Relaxed structures from a DFT study of CH3O adsorbed on Mo(110) precovered with 2.3 (EtCp) per nm²

They can include metastable forms and reference structures, such as a clean host or a free molecule. Learned potentials proposed many of the starting structures, and made any amorphous part.

A slab (C29H39Mo100O), relaxed in rev-vdW-DF2 with the first 50 atoms held:
169
Lattice="13.6343 0 0 -4.5448 12.8545 0 0 0 25" pbc="T T F"
Mo 0 0 6
Mo 2.727 0 6
Mo 5.454 0 6
Mo 8.181 0 6
Mo 10.907 0 6
Mo -0.909 2.571 6
Mo 1.818 2.571 6
Mo 4.545 2.571 6
Mo 7.272 2.571 6
Mo 9.998 2.571 6
Mo -1.818 5.142 6
Mo 0.909 5.142 6
Mo 3.636 5.142 6
Mo 6.363 5.142 6
Mo 9.089 5.142 6
Mo -2.727 7.713 6
Mo 0 7.713 6
Mo 2.727 7.713 6
Mo 5.454 7.713 6
Mo 8.181 7.713 6
Mo -3.636 10.284 6
Mo -0.909 10.284 6
Mo 1.818 10.284 6
Mo 4.545 10.284 6
Mo 7.272 10.284 6
Mo 0.909 1.286 8.226
Mo 3.636 1.286 8.226
Mo 6.363 1.286 8.226
Mo 9.089 1.286 8.226
Mo 11.816 1.286 8.226
Mo 0 3.856 8.226
Mo 2.727 3.856 8.226
Mo 5.454 3.856 8.226
Mo 8.181 3.856 8.226
Mo 10.907 3.856 8.226
Mo -0.909 6.427 8.226
Mo 1.818 6.427 8.226
Mo 4.545 6.427 8.226
Mo 7.272 6.427 8.226
Mo 9.999 6.427 8.226
Mo -1.818 8.998 8.226
Mo 0.909 8.998 8.226
Mo 3.636 8.998 8.226
Mo 6.363 8.998 8.226
Mo 9.089 8.998 8.226
Mo -2.727 11.569 8.226
Mo 0 11.569 8.226
Mo 2.727 11.569 8.226
Mo 5.454 11.569 8.226
Mo 8.181 11.569 8.226
Mo 0.009 0.003 10.415
Mo 5.479 0.017 10.442
Mo 4.532 2.576 10.437
Mo 7.258 2.603 10.442
Mo 9.982 2.566 10.427
Mo 3.642 5.122 10.443
Mo -2.722 7.733 10.448
Mo 5.461 7.707 10.404
Mo -0.911 10.272 10.444
Mo 7.252 10.271 10.441
Mo -0.903 2.582 10.488
Mo 1.827 2.552 10.476
Mo 0.922 5.129 10.49
Mo 9.106 5.132 10.469
Mo -1.816 5.171 10.457
Mo 6.358 5.162 10.464
Mo 0.015 7.703 10.454
Mo 2.734 7.694 10.463
Mo 8.196 7.694 10.456
Mo 1.794 10.286 10.466
Mo 4.518 10.288 10.46
Mo 9.976 10.298 10.468
Mo -1.811 12.832 10.469
Mo 3.657 12.848 10.458
Mo 6.387 12.844 10.463
Mo 9.128 1.27 12.549
Mo 11.811 1.286 12.545
Mo -1.83 9.017 12.524
Mo -2.742 11.596 12.541
Mo 6.388 1.25 12.602
Mo 0.984 1.331 12.6
Mo 8.218 3.856 12.586
Mo 1.794 6.413 12.622
Mo 7.243 6.414 12.576
Mo 0.902 8.927 12.567
Mo 3.594 9.022 12.575
Mo 6.361 9.045 12.579
Mo 3.742 1.195 12.667
Mo 5.473 3.84 12.702
Mo 10.898 3.786 12.699
Mo -0.04 3.904 12.659
Mo 2.807 3.87 12.734
Mo -0.941 6.361 12.676
Mo 4.547 6.519 12.651
Mo 9.993 6.514 12.749
Mo 9.027 8.992 12.689
Mo -0.015 11.496 12.737
Mo 5.479 11.53 12.721
Mo 2.721 11.585 12.723
Mo 8.227 11.616 12.703
O 1.217 2.946 14.12
C 5.743 5.704 14.525
C 6.493 0.089 14.638
C 5.277 0.975 14.633
C 9.692 4.653 14.622
C -1.601 4.833 14.621
C 3.397 5.425 14.57
C 7.459 9.245 14.617
C 6.262 10.168 14.623
C 4.103 0.073 14.7
C 4.055 4.056 14.666
C -2.189 6.236 14.652
C 8.65 10.117 14.724
C 1.431 11.547 14.739
C 6.808 11.549 14.726
C 10.918 3.871 14.841
C 5.523 4.262 14.79
C 9.971 6.1 14.833
C 4.477 6.445 14.773
H 6.687 6.158 14.897
C 8.251 11.501 14.922
C -0.016 11.551 14.944
H 8.72 4.242 14.955
H 3.149 0.399 15.134
H 9.392 1.491 15.108
H 2.466 5.615 15.129
H 3.243 8.992 15.119
H -0.684 4.656 15.193
H -1.688 7.024 15.224
H 7.417 8.335 15.224
H -0.028 8.748 15.219
H 9.595 9.763 15.157
H 5.407 9.898 15.248
H 2.034 10.748 15.178
H 6.23 12.36 15.182
H 7.335 0.389 15.269
H 5.298 1.862 15.267
H 3.625 3.271 15.294
H 13.286 0.624 15.548
H 11.815 2.056 15.548
C 1.16 2.933 15.546
H 6.119 3.72 15.53
H -1.823 10.567 15.527
H 9.433 6.678 15.591
H -3.543 12.352 15.596
C 9.012 12.444 15.813
H 1.871 2.188 15.94
H 0.149 2.663 15.88
C 11.009 2.749 15.852
H 1.418 3.926 15.949
C -0.789 10.674 15.904
C 4.437 7.378 15.959
H 2.293 7.777 15.987
H 5.376 7.954 15.982
C 3.248 8.322 16.005
C 9.727 1.95 16.061
C -0.187 9.302 16.166
H 8.904 2.578 16.435
H 0.781 9.383 16.678
H 9.886 1.137 16.787
H 11.316 3.177 16.83
H -0.852 8.696 16.802
H 4.442 6.76 16.881
H 3.27 8.954 16.907
H -0.868 11.214 16.87
C 8.751 12.194 17.304
H 7.683 12.312 17.542
H 9.047 11.173 17.589
H 0.23 0.046 17.93

A slab (C29H39Mo100O), relaxed in rev-vdW-DF2 with the first 50 atoms held:
169
Lattice="13.6343 0 0 -4.5448 12.8545 0 0 0 25" pbc="T T F"
Mo 0 0 6
Mo 2.727 0 6
Mo 5.454 0 6
Mo 8.181 0 6
Mo 10.907 0 6
Mo -0.909 2.571 6
Mo 1.818 2.571 6
Mo 4.545 2.571 6
Mo 7.272 2.571 6
Mo 9.998 2.571 6
Mo -1.818 5.142 6
Mo 0.909 5.142 6
Mo 3.636 5.142 6
Mo 6.363 5.142 6
Mo 9.089 5.142 6
Mo -2.727 7.713 6
Mo 0 7.713 6
Mo 2.727 7.713 6
Mo 5.454 7.713 6
Mo 8.181 7.713 6
Mo -3.636 10.284 6
Mo -0.909 10.284 6
Mo 1.818 10.284 6
Mo 4.545 10.284 6
Mo 7.272 10.284 6
Mo 0.909 1.286 8.226
Mo 3.636 1.286 8.226
Mo 6.363 1.286 8.226
Mo 9.089 1.286 8.226
Mo 11.816 1.286 8.226
Mo 0 3.856 8.226
Mo 2.727 3.856 8.226
Mo 5.454 3.856 8.226
Mo 8.181 3.856 8.226
Mo 10.907 3.856 8.226
Mo -0.909 6.427 8.226
Mo 1.818 6.427 8.226
Mo 4.545 6.427 8.226
Mo 7.272 6.427 8.226
Mo 9.999 6.427 8.226
Mo -1.818 8.998 8.226
Mo 0.909 8.998 8.226
Mo 3.636 8.998 8.226
Mo 6.363 8.998 8.226
Mo 9.089 8.998 8.226
Mo -2.727 11.569 8.226
Mo 0 11.569 8.226
Mo 2.727 11.569 8.226
Mo 5.454 11.569 8.226
Mo 8.181 11.569 8.226
Mo 0.009 0.002 10.413
Mo 5.475 0.016 10.437
Mo 4.523 2.571 10.432
Mo 7.263 2.602 10.443
Mo 9.993 2.569 10.437
Mo 3.647 5.12 10.435
Mo -1.804 5.165 10.445
Mo 0.02 7.713 10.43
Mo 5.463 7.709 10.402
Mo -0.915 10.272 10.444
Mo 7.258 10.267 10.444
Mo 1.814 2.563 10.484
Mo 12.718 2.579 10.491
Mo 0.925 5.129 10.483
Mo 9.106 5.135 10.47
Mo 6.357 5.161 10.464
Mo -2.732 7.736 10.461
Mo 2.741 7.692 10.459
Mo 8.195 7.694 10.463
Mo 1.801 10.29 10.455
Mo 4.522 10.285 10.458
Mo 9.971 10.297 10.475
Mo -1.816 12.832 10.467
Mo 6.39 12.841 10.473
Mo 3.66 12.851 10.45
Mo 9.111 1.265 12.539
Mo 11.815 1.281 12.533
Mo 0.914 8.944 12.539
Mo -1.826 9.017 12.539
Mo -2.743 11.596 12.54
Mo 6.367 1.235 12.602
Mo 0.987 1.324 12.602
Mo 8.17 3.806 12.57
Mo -0.906 6.389 12.624
Mo 1.823 6.399 12.591
Mo 7.268 6.374 12.59
Mo 4.564 6.534 12.642
Mo 3.602 9.02 12.57
Mo 6.377 9.041 12.58
Mo 3.742 1.186 12.67
Mo 5.451 3.82 12.678
Mo 10.857 3.835 12.713
Mo 2.8 3.858 12.726
Mo 10.025 6.46 12.707
Mo 9.041 8.977 12.709
Mo -0.002 11.495 12.714
Mo 5.468 11.532 12.713
Mo 2.738 11.586 12.71
Mo 8.217 11.615 12.711
Mo -0.082 3.913 12.802
O 1.276 2.901 14.166
C 5.719 5.772 14.545
C 6.488 0.103 14.632
C 5.236 0.943 14.642
C 4.069 4.081 14.629
C 3.377 5.433 14.55
C -2.014 6.218 14.648
C 7.453 9.261 14.625
C 6.235 10.154 14.623
C 12.18 3.892 14.724
C -0.847 5.256 14.675
C 10.394 5.389 14.74
C 8.625 10.166 14.73
C 1.482 11.544 14.715
C 6.742 11.543 14.728
C -0.445 12.848 14.73
C 5.527 4.317 14.759
C 4.432 6.477 14.775
C 10.735 3.984 14.924
H 6.646 6.238 14.94
C 0.04 11.488 14.921
C 8.183 11.537 14.929
H 8.098 2.931 14.986
H 2.451 5.587 15.129
H 3.167 9.024 15.052
H 3.133 0.275 15.162
H -0.967 3.057 15.223
H 9.462 5.785 15.161
H -1.94 7.136 15.24
H 7.428 8.357 15.242
H 9.575 9.836 15.168
H 5.376 9.862 15.232
H 2.107 10.763 15.156
H 6.142 12.347 15.172
H 7.325 0.428 15.258
H 5.236 1.836 15.271
H 3.672 3.287 15.261
H -0.018 5.505 15.348
H 6.108 3.77 15.505
H -1.712 10.424 15.547
H -3.685 12.594 15.533
H 12.994 0.665 15.63
C 1.381 2.79 15.586
H -0.229 9.472 15.59
H 10.341 2.02 15.666
H 2.226 2.13 15.841
C -0.639 10.475 15.809
C 8.884 12.523 15.821
C 10.06 3.061 15.91
H 2.163 7.821 15.876
C 3.123 8.358 15.94
H 0.475 2.341 16.015
C 8.547 3.185 15.972
H 1.539 3.779 16.044
C 4.317 7.415 15.954
H 5.249 7.998 16.026
H 8.234 4.205 16.242
H 8.116 2.494 16.713
H 3.102 8.996 16.839
H 10.477 3.271 16.917
H 4.279 6.798 16.877
C -0.475 10.801 17.3
C 8.762 12.171 17.31
H 9.224 11.195 17.521
H -0.913 11.783 17.539
H 0.589 10.831 17.581
H 7.706 12.117 17.616
H 0.172 0.071 17.939
H -0.972 10.045 17.927

A slab (C29H39Mo100O), relaxed in rev-vdW-DF2 with the first 50 atoms held:
169
Lattice="13.6343 0 0 -4.5448 12.8545 0 0 0 25" pbc="T T F"
Mo 0 0 6
Mo 2.727 0 6
Mo 5.454 0 6
Mo 8.181 0 6
Mo 10.907 0 6
Mo -0.909 2.571 6
Mo 1.818 2.571 6
Mo 4.545 2.571 6
Mo 7.272 2.571 6
Mo 9.998 2.571 6
Mo -1.818 5.142 6
Mo 0.909 5.142 6
Mo 3.636 5.142 6
Mo 6.363 5.142 6
Mo 9.089 5.142 6
Mo -2.727 7.713 6
Mo 0 7.713 6
Mo 2.727 7.713 6
Mo 5.454 7.713 6
Mo 8.181 7.713 6
Mo -3.636 10.284 6
Mo -0.909 10.284 6
Mo 1.818 10.284 6
Mo 4.545 10.284 6
Mo 7.272 10.284 6
Mo 0.909 1.286 8.226
Mo 3.636 1.286 8.226
Mo 6.363 1.286 8.226
Mo 9.089 1.286 8.226
Mo 11.816 1.286 8.226
Mo 0 3.856 8.226
Mo 2.727 3.856 8.226
Mo 5.454 3.856 8.226
Mo 8.181 3.856 8.226
Mo 10.907 3.856 8.226
Mo -0.909 6.427 8.226
Mo 1.818 6.427 8.226
Mo 4.545 6.427 8.226
Mo 7.272 6.427 8.226
Mo 9.999 6.427 8.226
Mo -1.818 8.998 8.226
Mo 0.909 8.998 8.226
Mo 3.636 8.998 8.226
Mo 6.363 8.998 8.226
Mo 9.089 8.998 8.226
Mo -2.727 11.569 8.226
Mo 0 11.569 8.226
Mo 2.727 11.569 8.226
Mo 5.454 11.569 8.226
Mo 8.181 11.569 8.226
Mo 0.009 0.003 10.415
Mo 5.477 0.019 10.441
Mo 4.529 2.575 10.441
Mo 7.257 2.604 10.444
Mo 9.982 2.568 10.429
Mo 3.643 5.122 10.446
Mo 5.461 7.707 10.404
Mo -0.911 10.271 10.442
Mo 7.253 10.272 10.441
Mo -0.904 2.582 10.488
Mo 1.827 2.551 10.476
Mo 0.921 5.128 10.491
Mo 9.105 5.133 10.469
Mo -1.817 5.171 10.457
Mo 6.357 5.16 10.468
Mo -2.722 7.734 10.451
Mo 0.014 7.703 10.451
Mo 2.735 7.692 10.46
Mo 8.194 7.693 10.46
Mo 1.799 10.287 10.458
Mo 4.52 10.289 10.458
Mo 9.975 10.297 10.469
Mo -1.812 12.831 10.469
Mo 6.388 12.845 10.464
Mo 3.658 12.853 10.457
Mo 9.128 1.276 12.548
Mo 11.81 1.287 12.546
Mo -1.827 9.016 12.529
Mo -2.741 11.597 12.539
Mo 0.986 1.332 12.602
Mo 6.38 1.256 12.607
Mo 8.212 3.86 12.589
Mo 1.791 6.414 12.624
Mo 7.237 6.413 12.583
Mo 0.902 8.928 12.554
Mo 3.596 9.02 12.571
Mo 6.361 9.048 12.581
Mo 3.743 1.186 12.675
Mo 5.466 3.833 12.706
Mo 10.897 3.792 12.699
Mo -0.044 3.906 12.659
Mo 2.804 3.869 12.731
Mo -0.941 6.363 12.68
Mo 4.55 6.525 12.651
Mo 9.028 8.993 12.689
Mo -0.002 11.492 12.718
Mo 5.482 11.531 12.722
Mo 2.735 11.589 12.709
Mo 8.229 11.616 12.704
Mo 9.991 6.513 12.752
O 1.214 2.947 14.119
C 6.487 0.112 14.633
C 5.232 0.947 14.641
C 9.698 4.668 14.626
C -1.595 4.846 14.623
C 3.369 5.429 14.561
C 5.71 5.742 14.561
C 7.45 9.245 14.619
C 6.26 10.177 14.624
C 4.042 4.068 14.663
C -2.183 6.25 14.656
C 8.647 10.109 14.726
C 1.484 11.552 14.71
C 6.814 11.554 14.73
C -0.447 12.851 14.728
C 10.923 3.884 14.84
C 5.505 4.293 14.796
C 9.977 6.114 14.839
C 4.431 6.464 14.781
H 6.642 6.204 14.945
C 0.041 11.491 14.921
C 8.258 11.495 14.925
H 8.725 4.257 14.958
H 3.217 9.045 15.047
H 9.387 1.514 15.112
H 2.43 5.605 15.114
H 2.111 10.77 15.149
H 3.131 0.282 15.159
H -0.679 4.667 15.198
H -1.679 7.041 15.225
H 7.401 8.335 15.228
H 9.59 9.75 15.158
H 5.403 9.91 15.249
H 6.241 12.367 15.187
H 7.316 0.436 15.27
H 5.225 1.837 15.274
H 3.617 3.279 15.29
H 13.333 0.615 15.534
H 11.817 2.064 15.541
C 1.161 2.927 15.545
H 6.101 3.743 15.532
H -1.698 10.399 15.54
H 9.439 6.692 15.596
H -0.195 9.479 15.61
H -3.524 12.311 15.601
C 11.016 2.76 15.85
C -0.629 10.475 15.812
C 9.031 12.432 15.811
H 1.872 2.178 15.932
H 0.15 2.659 15.882
H 2.187 7.857 15.862
C 3.155 8.377 15.933
H 1.423 3.917 15.954
C 4.333 7.414 15.952
H 5.274 7.984 16.016
C 9.732 1.967 16.065
H 8.914 2.597 16.446
H 9.891 1.15 16.786
H 11.329 3.186 16.827
H 3.142 9.014 16.832
H 4.288 6.807 16.881
C -0.49 10.821 17.302
C 8.758 12.204 17.304
H -0.955 11.794 17.525
H 7.692 12.355 17.536
H 0.57 10.881 17.593
H 9.023 11.177 17.6
H 0.255 0.044 17.925
H -0.975 10.06 17.932

A slab (C29H39Mo100O), relaxed in rev-vdW-DF2 with the first 50 atoms held:
169
Lattice="13.6343 0 0 -4.5448 12.8545 0 0 0 25" pbc="T T F"
Mo 0 0 6
Mo 2.727 0 6
Mo 5.454 0 6
Mo 8.181 0 6
Mo 10.907 0 6
Mo -0.909 2.571 6
Mo 1.818 2.571 6
Mo 4.545 2.571 6
Mo 7.272 2.571 6
Mo 9.998 2.571 6
Mo -1.818 5.142 6
Mo 0.909 5.142 6
Mo 3.636 5.142 6
Mo 6.363 5.142 6
Mo 9.089 5.142 6
Mo -2.727 7.713 6
Mo 0 7.713 6
Mo 2.727 7.713 6
Mo 5.454 7.713 6
Mo 8.181 7.713 6
Mo -3.636 10.284 6
Mo -0.909 10.284 6
Mo 1.818 10.284 6
Mo 4.545 10.284 6
Mo 7.272 10.284 6
Mo 0.909 1.286 8.226
Mo 3.636 1.286 8.226
Mo 6.363 1.286 8.226
Mo 9.089 1.286 8.226
Mo 11.816 1.286 8.226
Mo 0 3.856 8.226
Mo 2.727 3.856 8.226
Mo 5.454 3.856 8.226
Mo 8.181 3.856 8.226
Mo 10.907 3.856 8.226
Mo -0.909 6.427 8.226
Mo 1.818 6.427 8.226
Mo 4.545 6.427 8.226
Mo 7.272 6.427 8.226
Mo 9.999 6.427 8.226
Mo -1.818 8.998 8.226
Mo 0.909 8.998 8.226
Mo 3.636 8.998 8.226
Mo 6.363 8.998 8.226
Mo 9.089 8.998 8.226
Mo -2.727 11.569 8.226
Mo 0 11.569 8.226
Mo 2.727 11.569 8.226
Mo 5.454 11.569 8.226
Mo 8.181 11.569 8.226
Mo 0.009 0.001 10.414
Mo 5.476 0.015 10.438
Mo 4.526 2.574 10.43
Mo 7.264 2.601 10.443
Mo 9.994 2.567 10.435
Mo 3.647 5.121 10.432
Mo -1.803 5.165 10.444
Mo 0.02 7.713 10.432
Mo 5.463 7.708 10.403
Mo -0.915 10.272 10.446
Mo 7.257 10.266 10.444
Mo 1.815 2.564 10.484
Mo 12.719 2.579 10.491
Mo 0.926 5.129 10.482
Mo 9.106 5.133 10.469
Mo 6.359 5.162 10.459
Mo -2.732 7.735 10.459
Mo 2.74 7.694 10.462
Mo 8.197 7.695 10.46
Mo 1.797 10.289 10.463
Mo 4.521 10.285 10.46
Mo 9.971 10.298 10.473
Mo -1.814 12.832 10.468
Mo 3.66 12.847 10.452
Mo 6.39 12.84 10.473
Mo 9.11 1.259 12.54
Mo 11.815 1.28 12.533
Mo -1.83 9.018 12.534
Mo -2.744 11.595 12.542
Mo 6.376 1.23 12.598
Mo 0.985 1.323 12.6
Mo 8.175 3.801 12.565
Mo -0.908 6.386 12.621
Mo 1.827 6.398 12.59
Mo 7.276 6.375 12.583
Mo 4.561 6.527 12.64
Mo 0.913 8.943 12.551
Mo 3.6 9.023 12.573
Mo 6.376 9.039 12.58
Mo 3.742 1.194 12.663
Mo 5.458 3.829 12.677
Mo 10.859 3.831 12.71
Mo 2.802 3.859 12.73
Mo 10.029 6.458 12.705
Mo 9.04 8.977 12.708
Mo -0.014 11.498 12.731
Mo 5.465 11.531 12.715
Mo 2.724 11.582 12.724
Mo 8.216 11.614 12.709
Mo -0.078 3.913 12.801
O 1.279 2.901 14.167
C 5.754 5.724 14.505
C 6.491 0.081 14.638
C 5.277 0.969 14.635
C 4.077 4.067 14.634
C 3.407 5.43 14.561
C -2.029 6.211 14.642
C 7.459 9.262 14.623
C 6.239 10.152 14.623
C 4.103 0.068 14.7
C 12.183 3.891 14.721
C -0.854 5.26 14.673
C 10.386 5.373 14.735
C 8.629 10.168 14.727
C 1.43 11.54 14.742
C 6.744 11.542 14.726
C 5.541 4.278 14.757
C 4.483 6.455 14.765
C 10.737 3.971 14.92
H 6.697 6.179 14.883
C -0.017 11.545 14.941
C 8.186 11.539 14.926
H 8.109 2.903 14.982
H 3.148 0.386 15.135
H 2.487 5.603 15.142
H 3.212 8.974 15.119
H -0.959 3.06 15.221
H 9.452 5.763 15.157
H -1.965 7.128 15.235
H 7.438 8.357 15.24
H -0.093 8.734 15.18
H 9.58 9.839 15.164
H 5.382 9.86 15.234
H 2.032 10.742 15.183
H 6.144 12.346 15.169
H 7.341 0.383 15.259
H 5.301 1.861 15.265
H 3.672 3.278 15.266
H -0.03 5.517 15.35
H 6.12 3.74 15.509
H -1.836 10.594 15.535
H -3.688 12.611 15.522
H 12.982 0.664 15.641
C 1.375 2.8 15.588
H 10.359 2.003 15.661
C 8.886 12.525 15.819
H 2.227 2.155 15.856
C 10.07 3.042 15.907
C -0.794 10.671 15.9
H 0.474 2.341 16.015
C 8.557 3.156 15.969
H 1.516 3.796 16.04
C 4.434 7.379 15.956
H 2.286 7.75 16
H 5.367 7.965 15.984
C 3.234 8.309 16.008
C -0.22 9.282 16.136
H 8.237 4.173 16.244
H 0.76 9.337 16.629
H 8.13 2.458 16.707
H -0.884 8.685 16.779
H 10.487 3.255 16.913
H 4.445 6.754 16.875
H 3.252 8.944 16.908
H -0.848 11.2 16.874
C 8.782 12.158 17.306
H 9.259 11.185 17.503
H 7.73 12.086 17.621
H 0.189 0.057 17.937
